Task: estimate the DFT (PBEsol) result for TaCrN₂ (space group No. 8) (remark: not the ground state).
Answer: lattice constant a 4.137 Å, lattice constant b 4.137 Å, lattice constant c 5.502 Å, density 9.900 g/cm³, mean distance to the nearest neighbour 2.059 Å and β of the conventional cell 111.6 °